First-principles data

| Formula | Case | Functional | Remark | log10 A (s⁻¹), reaction from the adsorbed state, 250 °C | log10 of the surface reaction rate constant relative to the adsorbed state, k in s⁻¹, T = 250 °C |
|---|---|---|---|---|---|
| clean tungsten (110) surface | reaction [S]* + Hf(OiPr)4 → OiPr* + [S]Hf(OiPr)3* (Hf(OiPr)4 = tetraisopropoxohafnium) at a full inhibitor layer of butanethiol (bound by BuSH → C4H9* + S* + ½ H2; 2.7 per nm²), lateral cell area 1.48 nm², under 10 Pa of gas | transition-state theory on r2SCAN+rVV10 | not checked against measurements; an unconfirmed saddle; with estimated vibrations | 10.3 | 0.2 |
| amorphous HfO$_{2}$ surface bearing 6.7 OH groups per nm² | reaction O-H* + HfCp2Me2 → O-Hf(C5H5)2Me* + CH4 (HfCp2Me2 = bis(cyclopentadienyl)dimethylhafnium) at a full inhibitor layer of aniline (bound by aniline + OH* → C6H6N* + H2O; 4.2 per nm²), lateral cell area 1.19 nm², under 10 Pa of gas | transition-state theory on r2SCAN+rVV10 | not checked against measurements; from a constrained structure, not a true saddle; one patch of a glass that a learned potential made; with estimated vibrations | 11.3 | -44.9 |
| amorphous Si3N4 with 4.3 NH2 and 4.3 NH per nm² | reaction N-H* + Ru(EtCp)(dmpd) → N-Ru(dmpd)* + EtCpH (Ru(EtCp)(dmpd) = (2,4-dimethylpentadienyl)(ethylcyclopentadienyl)ruthenium), 1.16 nm² cell, gas at 10 Pa | transition-state theory on r2SCAN+rVV10 | this method missed its lab check on sticking probabilities; crowded by its periodic images; its edge-sharing tetrahedra may be unusually reactive; one patch of a glass that a learned potential made; the slab has a lower form; with estimated vibrations | 11.6 | -7.0 |
| amorphous SiO$_{2}$ surface bearing 4.1 OH groups per nm² | reaction [C2H3O2]* + Ru(chd)(CO)3 → [C2H3O2]Ru(chd)(CO)2* + CO (Ru(chd)(CO)3 = tricarbonyl(1,3-cyclohexadiene)ruthenium) at a full inhibitor layer of acetic acid (bound by AcOH + OH* → C2H3O2* + H2O; 3.4 per nm²), less one molecule per cell,, lateral cell area 1.45 nm², under 10 Pa of gas | transition-state theory on r2SCAN+rVV10 | not checked against measurements; from a constrained structure, not a true saddle; one patch of a glass that a learned potential made; the slab has a lower form; with estimated vibrations | 14.3 | -2.6 |